{"formula": "dissociative (e,2e) reaction of gas-phase WO(OH) leading to neutral W(OH) and the O⁺ ion", "xc": "PBE0-D3(BJ)//ωB97X-D3(BJ)", "remark": "not checked against measurements; a ground state's spin is unsure", "thermochemical threshold E_th(0 K) [eV]": 21.55}
{"formula": "gas-phase dissociative electron attachment e⁻ + GeH3(OtBu) → GeH3 + OtBu⁻", "xc": "B2GP-PLYP-D3(BJ)//ωB97X-D3(BJ)", "remark": "not checked against measurements", "thermochemical threshold E_th(0 K) [eV]": 2.00}
{"formula": "gas-phase dissociative electron attachment e⁻ + InMe2I → InMeI⁻ + CH3", "xc": "ωB97M-V//ωB97X-D3(BJ)", "remark": "not checked against measurements", "thermochemical threshold E_th(0 K) [eV]": 0.41}
{"formula": "the gas-phase ion-pair formation e⁻ + ZrMeCl2 → ZrMeCl⁺ + Cl⁻ + e⁻", "xc": "PBE0-D3(BJ)//ωB97X-D3(BJ)", "remark": "not checked against measurements", "thermochemical threshold E_th(0 K) [eV]": 8.45}
{"formula": "e + SiF(NH3) → NH3 + SiF+ + 2e (dissociative ionization, gas phase)", "xc": "r2SCAN-D4//ωB97X-D3(BJ)", "remark": "not checked against measurements", "thermochemical threshold E_th(0 K) [eV]": 8.46}
{"formula": "e + Bi(SiH3)2 → SiH3 + Bi(SiH3)+ + 2e (dissociative ionization, gas phase)", "xc": "B2GP-PLYP-D3(BJ)//ωB97X-D3(BJ)", "remark": "not checked against measurements", "thermochemical threshold E_th(0 K) [eV]": 9.53}
{"formula": "gas-phase ion-pair formation e⁻ + SiEt(OMe)2 → SiEt(OMe)⁺ + OCH3⁻ + e⁻", "xc": "B2GP-PLYP-D3(BJ)//ωB97X-D3(BJ)", "remark": "not checked against measurements", "thermochemical threshold E_th(0 K) [eV]": 9.53}
{"formula": "reaction RhCl(CO)3(g) + e⁻ → RhCl(CO)2⁻(g) + CO(g)", "xc": "ωB97M-V//ωB97X-D3(BJ)", "remark": "not checked against measurements", "thermochemical threshold E_th(0 K) [eV]": -0.89}
{"formula": "gas-phase dissociative ionization e⁻ + HfMeCl3 → HfMeCl2 + Cl⁺ + 2 e⁻", "xc": "r2SCAN-D4//ωB97X-D3(BJ)", "remark": "not checked against measurements", "thermochemical threshold E_th(0 K) [eV]": 18.46}
{"formula": "the gas-phase ion-pair formation e⁻ + AlH2(SMe) → AlH(SMe)⁺ + H⁻ + e⁻", "xc": "CCSD(T)//ωB97X-D3(BJ)", "remark": "not checked against measurements", "thermochemical threshold E_th(0 K) [eV]": 9.77}
{"formula": "electron-attachment-induced fragmentation of vapor-phase SiClBr into SiCl⁻ and neutral Br", "xc": "PBE0-D3(BJ)//ωB97X-D3(BJ)", "remark": "not checked against measurements", "thermochemical threshold E_th(0 K) [eV]": 2.43}
{"formula": "gas-phase dissociative electron attachment e⁻ + AlEtCl2 → AlCl2⁻ + C2H5", "xc": "CCSD(T)//ωB97X-D3(BJ)", "remark": "not checked against measurements", "thermochemical threshold E_th(0 K) [eV]": 1.01}
{"formula": "gas-phase dissociative electron attachment e⁻ + TeH(OEt) → Te(OEt) + H⁻", "xc": "PBE0-D3(BJ)//ωB97X-D3(BJ)", "remark": "not checked against measurements", "thermochemical threshold E_th(0 K) [eV]": 1.97}
{"formula": "the gas-phase ion-pair formation e⁻ + GaF2Cl → GaFCl⁺ + F⁻ + e⁻", "xc": "B2GP-PLYP-D3(BJ)//ωB97X-D3(BJ)", "remark": "not checked against measurements", "thermochemical threshold E_th(0 K) [eV]": 10.42}
{"formula": "the gas-phase dissociative electron attachment e⁻ + Si2HCl5 → SiCl3 + SiHCl2⁻", "case": "parent molecule: pentachlorodisilane", "xc": "ωB97M-V//ωB97X-D3(BJ)", "remark": "not checked against measurements", "thermochemical threshold E_th(0 K) [eV]": 0.89}
{"formula": "gas-phase dissociative ionization e⁻ + TeH(vinyl) → Te(vinyl) + H⁺ + 2 e⁻", "xc": "r2SCAN-D4//ωB97X-D3(BJ)", "remark": "not checked against measurements", "thermochemical threshold E_th(0 K) [eV]": 16.20}